Simulation summary

Within DD-r²SCAN, a defect pair of a substitutional oxygen impurity at the nitrogen site and hydrogen at an interstitial site (O_N–Hᵢ) in hexagonal gallium(III) nitride (total magnetic moment 1 μB for q = +1 and 0 μB for q = 0, metastable configuration at q = 0) (remark: one charge is never the lowest (negative U); the pair isn't bound at some charges; such values missed their lab check) is found to have a photoluminescence linewidth at 0 K for recombination of a valence-band hole with the defect in charge state 0 of 0.47 eV.

Within rev-vdW-DF2, SiH₃SiHSiH₃ on Cp-covered CoSi(100) (mixed Co/Si termination, initially 1.9 Cp ligands per nm²) (lateral cell area: 1.56 nm²) (remark: this method missed its lab check on clean surfaces; the clean surface's cell may differ in width) is found to have a change in adsorption energy relative to the clean surface (positive = weaker binding) of 0.31 eV.

An O atom (bonded to 3 Ga at 1.85 to 1.92 Å) in a-In–Ga–Zn–O with cation ratio In:Ga:Zn = 1:2:1 (pristine, quenched model 7) was studied in DFT (r2SCAN) (remark: such values missed their lab check; a learned potential made the glass), where its C_Q(¹⁷O) equals 4.76 MHz and its quadrupolar asymmetry parameter ηQ equals 0.37.

Titanium at an interstitial site (Tiᵢ) in cubic S₃SeZn₄ (P4̄3m, No. 215) (chemically ordered alloy) was studied in r²SCAN with HSE06 band edges (remark: a lower state may be missing; a further charge may be stable), where its highest stable charge state equals 4 e and its lowest stable net charge equals 0.00 e.

initially bare monoclinic WO3(001), after replacing 0.9 O per nm² by 2 F each (1.08 nm² cell) was studied in r²SCAN+rVV10 (remark: from a provisional projection), where its average F-W ICOHP for added F bonded to 2 W (at least one of them more than 0.6 Å above the F) equals -3.25 eV and its mean ICOBI per F–W bond for added F coordinated to 2 W and lying more than 0.6 Å below at least one of them equals 0.33.

Within optB86b-vdW, a bilayer of α-In2Se3-type Al2Se3 (fourfold side down) sliding from AbBcA BcCaB to AbBcA CaAbC stacking (registry given bottom first, anions in caps) (remark: not checked against measurements; rough, as the gap is nearly or fully closed; sensitive to the choice of valence shells; a change to the β form may be easier than sliding) is found to have a sliding barrier (out of AbBcA BcCaB stacking) of 18.04 meV per unit cell, a sliding barrier per area (out of AbBcA BcCaB stacking) of 1.472 meV/Å² and a sliding barrier (out of AbBcA CaAbC stacking) of 11.76 meV per unit cell.

An O atom (bonded to 1 Ga and 3 Zn; 3.37 Å from the defect) at an O vacancy (charge +2; the missing O was bonded to 4 Zn; nearest metals Zn at 2.2 Å, Zn at 2.6 Å, Zn at 2.8 Å, Ga at 3.1 Å and Zn at 3.3 Å) in non-crystalline Ga-Zn oxide of metal composition Ga:Zn = 1:2 was studied in DFT (r2SCAN) (remark: such values missed their lab check; a learned potential made the glass; includes a lasting rearrangement of the glass), where its C_Q(¹⁷O) equals -1.60 MHz and its quadrupolar asymmetry parameter ηQ equals 0.64.

Within DFT (r2SCAN), an O atom (bonded to 3 Zn; 2.85 Å from the defect) at an O vacancy holding one H (charge +1; as H on metal; the missing O was bonded to 2 In and 2 Zn; nearest metals Zn at 1.8 Å, In at 2.0 Å, In at 2.5 Å, Zn at 2.7 Å and In at 3.5 Å) in amorphous In-Ga-Zn oxide (In:Ga:Zn = 2:1:3) (remark: such values missed their lab check; a learned potential made the glass) is found to have a C_Q(¹⁷O) of -3.37 MHz and a quadrupolar asymmetry parameter ηQ of 0.89.

Within B3LYP-D4/C-PCM with no outer waters, [Mn(C₂H₅O₇P₂)(OH)(H₂O)₃]⁻(aq) (octahedral, quintet, ligand bound by 2 phosphoryl O, protonated at alcohol O and phosphoryl O; ligand, in any protonation state: 1-hydroxyethane-1,1-diphosphonate) is found to have a shortest bond length from Mn to the ligand's phosphoryl O of 1.900 Å, a longest ligand Mn–O(phosphoryl) bond distance of 1.982 Å, a Mn–O(hydroxide) bond distance of 1.834 Å, a shortest Mn–O(aqua) bond length of 2.110 Å and a longest Mn–O(H2O) bond of 2.259 Å.

A defect pair of a substitutional carbon impurity at the nitrogen site and a substitutional calcium impurity at the aluminum site (CN–CaAl) in wurtzite aluminium nitride (charge +1, spin 1/2, about Cs symmetry, nucleus: N with 4 Al at 1.85 to 1.90 Å, 2.82 Å from the atom with the most spin, mean of 2 alike) was studied in hybrid DFT (HSE06) (remark: this charge is never the stable one), where its ¹⁴N isotropic hyperfine coupling constant equals 3.40 MHz, its ¹⁴N anisotropic hyperfine constant b (A∥ = a + 2b) equals 3.43 MHz, its ¹⁴N nuclear quadrupole coupling constant equals 0.14 MHz, its electric field gradient asymmetry parameter equals 0.51, its Voronoi atomic spin population ρ equals 0.059 electrons and its l = 0 projected spin population in the atom's PAW sphere equals 0.002 electrons.

A defect pair of a substitutional gallium impurity at the magnesium site and a vacancy on the magnesium sublattice (GaMg–VMg) in cubic magnesia (Fm3̄m, No. 225) (most favourable atomic arrangement for each defect charge) was studied in HSEsol (remark: not checked against measurements), where its (-/0) acceptor level above the valence band equals 0.68 eV, its d(ET − EV)/dp, 0/-1 level equals 5 meV/GPa and its pressure derivative of the (0/-1) level depth below the conduction-band minimum equals 58 meV/GPa.

Within DFT (r2SCAN), a substitutional indium impurity at the nickel site (InNi) in cubic trinickel silicide (Pm3̄m, No. 221) (chemical potentials bounded by the elemental phases or spontaneous vacancy formation, competing compounds not considered) (remark: not checked against measurements) is found to have a dissolution energy of In from bulk In (Ni-rich) of 1.95 eV and a dissolution energy of In from bulk In (Si-rich) of 1.37 eV.

Within ωB97M-V without VV10//ωB97X-D3(BJ), gaseous Ge(hmds)2 (name: bis(bis(trimethylsilyl)amido)germanium) (remark: not checked against measurements) is found to have a mean static electronic polarizability ⟨α⟩ of 42.5 Å^3.

An O atom (bonded to 1 Ga and 2 Zn; to 1 Ga and 3 Zn without the defect; 1.96 Å from the defect) at interstitial H (charge +1; as a hydroxyl; nearest metals Ga at 2.4 Å, Ga at 2.5 Å, Ga at 2.6 Å, Zn at 2.9 Å and Zn at 3.1 Å) in non-crystalline Ga-Zn oxide of metal composition Ga:Zn = 1:1 was studied in HSE06 on r²SCAN geometries (remark: such values missed their lab check; a learned potential made the glass; includes a lasting rearrangement of the glass), where its C_Q(¹⁷O) equals -4.57 MHz.

Within harmonic transition-state theory on optB88-vdW//rev-vdW-DF2, the surface reaction N₂H₄(ads) + I(ads) → NH₂NH(ads) + HI(ads) on Mo(110) bearing 5.3 preadsorbed I per nm² (lateral cell area: 1.12 nm²) (remark: the same calculation in rev-vdW-DF2 missed its lab check on clean surfaces' barriers; the layer rearranges into a higher form than its reference, and a lower one may exist; the barrier may be too high, as the path starts above the reactants' lowest state) is found to have a log10 of the forward rate constant in site⁻¹ s⁻¹ at 200 °C and unit coverages of -2.7, a log10 of the forward rate constant in site⁻¹ s⁻¹ at 300 °C and unit coverages of 0.1 and a log10 of the forward rate constant in site⁻¹ s⁻¹ at 400 °C and unit coverages of 2.1.

Vanadium (V, which isn't a vacancy) on Hf's site in monoclinic HfO2 (P21/c) (charge +2, spin 1/2, about C1 symmetry, nucleus: V with 6 O at 1.73 to 2.25 Å, part of the defect, 2.85 Å from the atom with the most spin) was studied in PBEsol on HSE06 geometries (remark: transition-metal guests' couplings missed their lab check; a lower, rearranged state exists), where its A_iso(⁵¹V) equals -0.47 MHz and its dipolar ⁵¹V hyperfine coupling T (A∥ = a_iso + 2T) equals 1.06 MHz.

an excess Ni atom in non-crystalline AlN (+2 charge state, Fermi level at the middle of the gap, averaged over supercells using the most stable site in each) was studied in PBEsol on r²SCAN geometries (remark: not checked against measurements; a learned potential made the glass), where its insertion energy relative to bulk Ni equals 1.98 eV and its solution energy relative to a free Ni atom equals -3.48 eV.

Within r²SCAN+rVV10, the etch step (*Ge)2GeF2 + HCl(g) → (*Ge)GeClF2 + *GeH (HCl breaking the Ge-Ge back bond; once the site has reacted with 1 HF) on hydrogen-terminated germanium (111) with one Ge-H bond per top-layer atom (1.25 nm² slab model) (remark: not checked against measurements) is found to have a reactant adsorption energy (negative if bound) of -0.32 eV and a product energy relative to the separated reactants of -0.18 eV.

Within TASK on r²SCAN geometries, ZnTe (F-43m) at 6.25% Cu occupancy of the Zn site (1.1×10²¹ Cu atoms per cm³) (non-SOC calculation, ordered array of charge-neutral dopants, undoped r2SCAN+rVV10 cell parameters) (remark: the same calculation in HSE06 missed its lab check) is found to have a ΔEBM (pristine host, rigid-band model, equal hole density) of 0.452 eV, an optical m* (undoped host, RBA, same hole density p) of 0.537 m_0 and an unscreened free-carrier plasma energy from rigid emptying of the undoped host's valence bands to the same hole concentration of 1.69 eV.

A defect pair of substitutional selenium and substitutional tin (SeSi–SnSi) in elemental silicon-I (charge +1, spin 1/2, about C3v symmetry, nucleus: Si with 3 Si at 2.34 Å and 1 Se at 2.51 Å, with the most spin, mean of 3 alike) was studied in PBEsol on HSE06 geometries (remark: probably depends on the cell's size), where its Voronoi atomic spin population ρ equals 0.100 electrons.

Al on In's site in bixbyite In2O3 (Ia-3) (charge +1, C2 symmetry, atom: the defect's Al, with 6 O as neighbours) was studied in DFT (r2SCAN), where its ωE (stiffest axis, all other atoms clamped) equals 380 1/cm, its middle principal Einstein frequency of the atom with the rest of the lattice held fixed equals 339 1/cm and its lowest principal Einstein frequency of the atom with the rest of the lattice held fixed equals 328 1/cm.

La on Ta's site in amorphous Ta75Si25 (mean over sites) was studied in RPBE on r²SCAN geometries (remark: not checked against measurements; a learned potential made the glass), where its substitutional energy with respect to bulk lanthanum and bulk tantalum equals 2.95 eV.

an isolated slab with 6 metal-atom layers built from bulk P21/c ZrO₂ in the (001) orientation (2×1 cell, bare faces, 1 tantalum in place of zirconium and 1 nitrogen in place of oxygen per 54 Å² cell, dopants in the middle layers) was studied in one-shot HSE06 on r²SCAN+rVV10 orbitals and geometries (remark: not checked against measurements; the k-mesh can miss a band edge), where its depth of the valence band maximum below the higher of the two surface vacuum levels equals 8.68 eV, its ionization energy of the surface with the lower vacuum level equals 8.51 eV, its electron affinity Eea of the termination with the higher vacuum energy equals 3.56 eV, its electron affinity of the surface with the lower vacuum level equals 3.39 eV and its computed band-gap energy (counting any surface states) equals 5.12 eV.

Sbᵢ migration in cubic yttrium(III) oxide (path: the lowest for long-range travel, charge -1) was studied in hybrid DFT (HSE06) (remark: a rival form or path lies close; not checked against measurements), where its minimum eigenvalue of ΔPij = Pij(saddle) − ⟨Pij(ground state)⟩, averaged over orientations, P being the elastic dipole tensor (positive for expansion) equals -15.0 eV, its middle principal value of the elastic dipole difference between the transition state and the orientational average of the ground state, positive for expansion equals -3.1 eV and its max. principal value of the migration dipole tensor, transition state minus orientational average of the ground state (> 0 for expansion) equals 10.6 eV.

one adsorbed Al atom on an W(100) substrate was studied in RPBE (remark: the same calculation in r2SCAN+rVV10 missed its lab check on metal adatoms), where its Ead, free-atom reference (negative for exothermic adsorption) equals -4.419 eV.

SnS-type Janus monolayer Sn₂SSe having Sn–S atoms on the top face and Sn–Se atoms on the bottom face (zigzag-direction polar variant, lattice of the polar phase) was studied in DFT-PBEsol (remark: not checked against measurements), where its E_tot w.r.t. the polar form equals 8.37 meV per 4-atom cell.

Within r²SCAN ΔSCF, an O atom (of a hydroxyl; neighbours Zn at 1.99 Å (which has 4 O), Ga at 2.01 Å (4 O), Zn at 2.25 Å (4 O); H at 0.992 Å; 0.99 Å from the defect) at interstitial H (charge +1; as a hydroxyl; nearest metals Zn at 2.4 Å, Ga at 2.4 Å, Zn at 2.6 Å, In at 2.7 Å and Ga at 3.3 Å) in a-In–Ga–Zn–O with cation ratio In:Ga:Zn = 1:1:4 (remark: a learned potential made the glass; includes a lasting rearrangement of the glass; without the cell's charged background, about 0.2 eV higher per unit of positive charge) is found to have an O 1s chemical shift in binding energy, referenced to the average of all O sites in the defect-free film of 1.62 eV.

Within PBEsol ΔSCF on r²SCAN+rVV10 geometries, a C atom (in C6H17N3Zr; bonded to 3 H and N; one of 5 alike) of the adsorbed product of the step O-Zr(NMe2)3* + H → O-Zr(NMe2)2(NMeCH2)* + H2 (earlier: Zr(NMe2)4 binds at O-H and loses NMe2 as HNMe2) on hydroxylated α-cristobalite SiO₂(101) (single silanols, 4.9 OH/nm²) (areal coverage of 0.61 per square nanometer) (remark: not checked against measurements; the product may have lower forms) is found to have a C 1s BE shift relative to the average over 8 C atoms with 3 H and one N neighbor in free Zr(NMe2)4 molecules of -0.11 eV.

the aqueous equilibrium [La(SO4)(H2O)8]⁺ ⇌ [La(SO4)(OH)(H2O)6] + H2O + H⁺ (ligand, in any protonation state: sulfate) was studied in r²SCAN-D4/SMD//B3LYP-D4 with no outer waters and a literature proton hydration energy (remark: the same calculation in ωB97M-V/SMD missed its lab check; the method's mean absolute error on like measurements is 4.0 log units), where its pKa value at 25 °C equals 12.0.

A defect pair of a substitutional fluorine impurity at the oxygen site and a substitutional lanthanum impurity at the hafnium site (FO–LaHf) in hafnium zirconate (Pc, No. 7) (polar orthorhombic phase, Hf and Zr in alternate (001) planes, charge -2, on the O site with 2 Zr at 2.04 to 2.16 Å and 1 Hf at 2.13 Å, atom: F with 2 Zr at 2.17 Å, 1 La at 2.47 Å and 5 O at 2.57 to 2.77 Å, part of the defect) was studied in PBEsol ΔSCF on r²SCAN geometries (remark: such values missed their lab check, which had only other elements), where its F 1s binding energy minus that of fluorine substituting for oxygen in charge state +1 equals -0.64 eV.

The reaction AlBr* + F* + HBr(g) → AlBr2* + HF(g) at a top Al atom (originally bonded to 3 F and 3 O) on fluorinated alpha-Al₂O₃(0001), 10.2 F/nm² (rebuilt surface structure, A_cell = 1.37 nm²) was studied in ωB97M-V//r²SCAN+rVV10 (remark: not checked against measurements; the surface has many rebuilt forms, and lower ones may exist), where its ΔE of ligand uptake equals 0.45 eV.

Within TASK, an O vacancy near the interface of orthorhombic HfO2(100) on amorphous SiO2 (0.3 Å into the orthorhombic HfO2 from interface 1) (remark: one site in one model; shallow levels aren't counted) is found to have a stable charge state with the Fermi level at the VBM of orthorhombic HfO₂ of 2 e and a lowest-formation-energy charge state at the CBM of orthorhombic HfO₂ of -2 e.